DFT results

crystal; symmetry; case; theory; remark; result
GaInO₄Zn; P2/m; zinc–tin complex (ZnGa–SnIn), cations ordered, In site, first shell of 6 O with mean distance 2.19 Å, m_tot = 1 μB at q = +1 and 0 μB at q = 0; DD-r2SCAN; -; "mass-weighted displacement ΔQ between the charge states (+1/0) 2.96 amu^½ Å; largest displacement of an atom between the charge states (+1/0) 0.17 Å"
amorphous Ga-Zn oxide (Ga:Zn = 1:5); -; "O atom (bonded to 1 Ga and 3 Zn; 3.21 Å from the defect) at interstitial H (charge -1; as H on metal; nearest metals Zn at 1.6 Å, Ga at 2.6 Å, Zn at 2.7 Å, Zn at 3.0 Å and Ga at 3.0 Å)"; r2SCAN; "such values missed their lab check; a learned potential made the glass; usually not the lowest form at this charge; includes a lasting rearrangement of the glass"; "quadrupole coupling C_Q of ¹⁷O -1.53 MHz; field-gradient asymmetry η 0.19"
polar Pca2₁ phase of HfO₂ with 6.25 cat.% Er and compensating vacancies on 1.56% of O sites; -; (001) thin film, in-plane biaxial strain +2%, one Hf₃₀Er₂O₆₃ quasirandom supercell, homogeneous ferroelectric switching along the polar/spacer layer-exchange path; r2SCAN+rVV10; -; "mean travel of the anions relative to the cations 0.495 Å; effective charge of an anion over its travel -1.86 e"
the gas-phase ligand exchange IrCl(CO)3 + SiH(CH3)3 → IrH(CO)3 + SiCl(CH3)3; -; -; PW6B95-D3(BJ)//ωB97X-D3(BJ); not checked against measurements; reaction enthalpy at 298 K -43.6 kJ/mol
rutile GeO2; P42/mnm; Rh on Ge's site, charge 0, spin 1/2, about D2h symmetry, nucleus: O with 3 Ge at 1.88 to 1.91 Å, 3.93 Å from the atom with the most spin, mean of 8 alike; DD-PBE0 on HSE06 geometries; -; "isotropic ¹⁷O hyperfine coupling a -0.62 MHz; axial ¹⁷O hyperfine coupling b (A∥ = a + 2b) -0.58 MHz; quadrupole coupling eQVzz/h of ¹⁷O 7.99 MHz; net spin on the atom (in its Voronoi cell) 0.002 electrons"
complex of hydrogen with silicon-site sulfur close to where SiO₂ meets (001)-oriented Si; -; d_int = 4.0 Å (in Si, from interface #1); r2SCAN; "one site in one model; not checked against measurements"; "binding energy (positive if bound) relative to a free H atom (charge +1 before and after) 2.90 eV; binding energy (positive if bound) relative to a free H atom (charge 0 before and after) 2.73 eV; binding energy (positive if bound) relative to a free H atom (Fermi level at the VBM of Si) 2.90 eV; binding energy (positive if bound) relative to a free H atom (Fermi level at mid-gap of Si) 2.90 eV; binding energy (positive if bound) relative to a free H atom (Fermi level at the CBM of Si) 2.81 eV"
one Br atom on free-standing graphene with a divacancy rebuilt as three pentagons and three heptagons; -; -; r2SCAN+rVV10; "bonds of the sheet break open; the atom probably desorbs more easily than it passes"; zero-point correction to the barrier to pass through the sheet from where it lands 0.03 eV
monoclinic ZrO2; P21/c; Al on Zr's site next to Al on Zr's site, charge -2, atom: O with 1 Al at 1.92 Å and 2 Zr at 2.13 to 2.16 Å, 1.9 Å from the defect; r2SCAN ΔSCF; such values missed their lab check; "core-level O 1s binding-energy shift (relative to the same site in the perfect crystal) -0.88 eV; core-level O 1s binding-energy shift (relative to the mean over O's sites in the perfect crystal) -0.65 eV; initial-state part of the O 1s shift (relative to the same site in the perfect crystal) -0.96 eV; final-state (screening) part of the O 1s shift (relative to the same site in the perfect crystal) 0.08 eV"
amorphous indium gallium zinc oxide with an atomic ratio of In:Ga:Zn = 4:1:1; -; "O atom (bonded to 3 In and 1 Zn; 3.85 Å from the defect) at an O vacancy with one H 4.2 Å away (charge -1; as H on metal; the missing O was bonded to 1 In and 2 Ga; the metals nearest to the vacant site are Zn at 1.7 Å, In at 1.8 Å, In at 2.3 Å, In at 2.4 Å and Ga at 3.5 Å)"; r2SCAN; "such values missed their lab check; a learned potential made the glass; metals trap two of the electrons, and in HSE06 such forms are almost never as stable as charge +1"; "quadrupole coupling C_Q of ¹⁷O -2.17 MHz; field-gradient asymmetry η 0.72"
near-interface C_O plus H in an a-SiO₂/a-InGaZnO₄ stack; -; 2.5 Å into the a-InGaZnO₄ from interface 2; HSE06; "one site in one model; includes a wider rearrangement of the stack; an unsure charge correction; the passivant doesn't stay bonded at the defect; not checked against measurements"; passivation reaction energy (negative if exothermic) exchanging atoms with H2 molecules (Fermi level at mid-gap of amorphous InGaZnO4) -2.09 eV
amorphous In2O3; -; In atom (bonded to 6 O at 2.11 to 2.59 Å), defect-free, quenched sample 5; HSE06 on r2SCAN geometries; "such values missed their lab check, which had only other elements; a learned potential made the glass"; quadrupole coupling C_Q of ¹¹⁵In -223 MHz
bare Mo(110) surface; -; C atom (bonded to 3 H and N) of intact adsorbed HNEtMe, adsorbate coverage of 0.89 per nm²; RPBE ΔSCF on r2SCAN+rVV10 geometries; not checked against measurements; core-level C 1s binding-energy shift (relative to C bonded to 3 H and N in gaseous HNEtMe, after adding the adsorbate-free surface's work function) -1.00 eV
B1 MgO; -; scandium–fluorine complex (ScMg–FO), charge +1, spin 1/2, about C2v symmetry, nucleus: Sc with 5 O at 2.12 to 2.20 Å and 1 F at 2.26 Å, part of the defect and with the most spin; HSE06; "transition-metal guests' couplings missed their lab check; the orbital term is left out, and may be large"; "isotropic ⁴⁵Sc hyperfine coupling a -139 MHz; axial ⁴⁵Sc hyperfine coupling b (A∥ = a + 2b) -41.5 MHz"
the reaction Sc(MeCp)3* → Sc(cyclo[C(CH2)CHCHCHCH])(MeCp)2* + H* on Al/Sc-terminated Al3Sc(111) precovered with 6.9 CH3 per nm²; -; 2.03 nm² cell; rev-vdW-DF2; "the surface itself rearranges; the layer rearranges into a higher form than its reference, and a lower one may exist"; "C-H distance in the transition state (breaking bond) 1.65 Å; magnitude of the transition state's imaginary frequency (rigid slab) 1090 cm-1; net Bader charge on the adsorbate in the transition state -0.81 e; zero-point correction to the forward barrier -0.20 eV"
Al₃Ni₂; P3̄m1; interstitial fluorine atom (Fᵢ), P_HF = P_H₂ = 1 bar, solid solution only, compounds not considered; r2SCAN+rVV10 on rescaled r2SCAN geometries; not checked against measurements; "log10 of the solubility in F atoms per host atom (100 °C) -5.3; log10 of the solubility in F atoms per host atom (400 °C) -4.8; log10 of the solubility in F atoms per host atom (800 °C) -4.5"
gas-phase reaction between WO₂Cl₂ and SiCl₃ yielding WO₂Cl and SiCl₄ by abstraction; -; -; ωB97M-V//ωB97X-D3(BJ); -; "Eckart tunneling factor at the highest transition state (100 °C) 1; Eckart tunneling factor at the highest transition state (200 °C) 1; Eckart tunneling factor at the highest transition state (300 °C) 1; Eckart tunneling factor at the highest transition state (400 °C) 1"
anatase TiO₂ supercell of 16 formula units with 1 Ti replaced by Pb and 2 H added interstitially; -; most stable arrangement identified, C2 cell fully relaxed at 0 GPa, ideal anatase axis convention with a ≤ b; r2SCAN+rVV10; "not checked against measurements; includes local shifts around the defects"; "mean polar displacement of Ti along a 0.021 Å; mean polar displacement of Ti along b 0.021 Å; mean polar displacement of Ti along c 0.000 Å; ionic polarization from formal charges 2.9 μC/cm²"
O-vacancy defect near the interface of an amorphous La₂O₃ film on amorphous SiO₂; -; 6.1 Å from interface 1 on the amorphous La₂O₃ side, bonded to 4 La atoms, E_F at the valence-band top of amorphous La₂O₃, relative to molecular O₂; r2SCAN; "one site in one model; includes a wider rearrangement of the stack; not converged with the cell's size; not checked against measurements"; formation energy (charge +1) 2.94 eV
bare anatase TiO2(101); -; one impact of a neutral 25 eV Ar atom, normal incidence, aimed 0.1 Å from the highest Ti atom, on a line passing 1.58 Å from O at the top and 0.10 Å from Ti 0.9 Å below the top, slab at 0 K; r2SCAN molecular dynamics; "not checked against measurements; one trajectory, not a mean"; "number of the slab's bonds left broken (between the atoms that remain, after relaxing) 3; number of new bonds in the slab (between the atoms that remain, after relaxing) 3"
Al(CH₃O)(CH₃)₂ adsorbed on Al-terminated D023-ZrAl₃(110); -; -; r2SCAN+rVV10//rev-vdW-DF2; "the same calculation in rev-vdW-DF2 missed its lab check; some starts fell apart, so it may be short-lived"; "adsorption energy (negative if bound) -2.16 eV; formation energy (against Al(s), CH4(g), H2O(g) and H2(g)) -0.27 eV"
SiO₂(101) (α-cristobalite, 4.9 single silanols/nm²); -; band of the antisymmetric Al-O stretch of OH bonded to Al (one mode per cell) at the reacting site before the step Al-O-H* + HfCl4 → Al-O-HfCl3* + HCl (earlier: AlMe3 monomer binds at O-H and loses Me as CH4, then H2O replaces the grafted group's Me with OH, releasing CH4 (twice)), slab model with a cell area of 1.6 nm²; PBEsol; not checked against measurements; infrared intensity (per cell, field normal to the surface) 14 km/mol
gaseous Pd(OH)(Me-amd)⁻; -; doublet, anion of: (N,N'-dimethylacetamidinato)(hydroxo)palladium; ωB97X-D3(BJ); -; "Hirshfeld charge on the Pd atom 0.35 e; Hirshfeld charge on the hydroxo ligand -0.60 e; Hirshfeld charge on the N,N'-dimethylacetamidinato ligand -0.75 e; Hirshfeld spin population on the Pd atom 0.85; Hirshfeld spin population on the hydroxo ligand 0.06; Hirshfeld spin population on the N,N'-dimethylacetamidinato ligand 0.09"
fluorinated α-Al2O3(0001), with 15.3 bridging F per nm², then modified (O replaced by 2 F: 2.2 per nm²); -; recoil ejection of AlF from the surface, AlF with 4 Al-F bonds to the surface given a translational kick straight out along the normal, its Al starting 1.34 Å under the highest atom, in a 1.37 nm² cell at 0 K; HSE06 on r2SCAN geometries; not checked against measurements; frozen-atom removal energy (to take neutral AlF far away with every atom frozen) 13.96 eV
amorphous indium gallium zinc oxide with an atomic ratio of In:Ga:Zn = 2:1:3; -; "O atom (bonded to 1 In and 3 Zn; 2.78 Å from the defect) at interstitial H (charge +1; as a hydroxyl; nearest metals Zn at 2.2 Å, Zn at 2.4 Å, Zn at 2.4 Å, Zn at 2.5 Å and Zn at 3.2 Å)"; r2SCAN; "not checked against measurements; a learned potential made the glass; includes a lasting rearrangement of the glass; without the cell's charged background, about 0.2 eV higher per unit of positive charge; with the core hole its sign may differ"; "initial-state O 1s binding-energy shift (relative to its element's mean in the defect-free film) 0.07 eV; initial-state O 1s binding-energy shift (relative to the same atom without the defect) 0.14 eV"
Ni(CH₂CHCH₂)₂* → Ni(CH₂CHCH₂)(CH₂CCH₂)* + H* on Ni-precovered, Si-terminated NiSi₂(111) (15.6 Ni/nm²); -; periodic surface cell of 1.15 square nanometres; RPBE//rev-vdW-DF2; -; energy of the transition state relative to the gas-phase reactant 0.33 eV
an extra Zn atom in amorphous Ni50Zr50; -; relaxed from the largest voids, mean over sites; r2SCAN; a learned potential made the glass; "Bader charge of Zn (at rest) -0.65 e; Bader volume of Zn (at rest) 16.7 Å³; magnetic moment of Zn (at rest) 0 μB; distance from Zn to its nearest atom (at rest) 2.39 Å"
SnF₄(001); -; reaction Sn(HCOO)3* + F* → Sn vacancy + SnF(HCOO)3(g) at a top Sn atom (originally bonded to 6 F), in-plane supercell area: 1.65 nm2; RPBE//r2SCAN+rVV10; not checked against measurements; desorption energy of the etch product 0.28 eV
beta-Si3N4; P63/m; Hf on Si's site next to Si on N's site, charge -2, spin 1/2, on the N site with 3 Si at a mean 1.74 Å, about C1 symmetry, nucleus: Hf with 4 N at 2.07 to 2.93 Å, part of the defect, 2.78 Å from the atom with the most spin; r2SCAN on HSE06 geometries; -; net spin on the atom (in its Voronoi cell) 0.174 electrons
amorphous Ga2O3; -; "Ga atom (bonded to 5 O; 3.36 Å from the defect) at an O vacancy with one H 2.6 Å away (charge -1; as H on metal; the missing O was bonded to 4 Ga; the metals nearest to the vacant site are Ga at 1.5 Å, Ga at 1.8 Å, Ga at 2.3 Å, Ga at 2.3 Å and Ga at 3.3 Å)"; r2SCAN; "such values missed their lab check; a learned potential made the glass; metals trap two of the electrons"; "quadrupole coupling C_Q of ⁷¹Ga -16.2 MHz; field-gradient asymmetry η 0.06"
4H-CSi; -; gallium–chlorine complex (GaSi–ClC), 4H polytype, charge -1, C1 but nearly Cs symmetry, atom: the defect's Cl, with 3 Si and 1 Ga as neighbours; RPBE at r2SCAN's lattice; -; single-atom (Einstein) wavenumber (stiffest axis, with all other atoms held) 313 cm-1
fluorine-terminated m-HfO₂(001) with a bridging F density of 7.6 nm⁻²; -; O atom (bonded to N, and to Hf of the surface) of intact adsorbed N2O, adsorbate coverage of 0.95 per nm²; r2SCAN on r2SCAN+rVV10 geometries; "one of several forms of this termination; the surface is metastable, as it has a lower form"; "Bader charge of O (ground state) -0.42 e; Bader charge of O (with the core hole, counting its charge) -0.26 e; adsorbate's gain of Bader electrons with the core hole (which overstates the charge transfer) 0.13"
hafnon (HfO₄Si); -; nitrogen–nitrogen complex (NO–NO), charge -1, spin 1/2, about C1 symmetry, nucleus: Hf with 7 O at 2.10 to 2.34 Å and 1 N at 2.19 Å, 4.74 Å from the atom with the most spin; r2SCAN on HSE06 geometries; "this charge is never the stable one; the isotropic part lacks core polarization"; "isotropic ¹⁷⁷Hf hyperfine coupling a 18.4 MHz; axial ¹⁷⁷Hf hyperfine coupling b (A∥ = a + 2b) 2.08 MHz"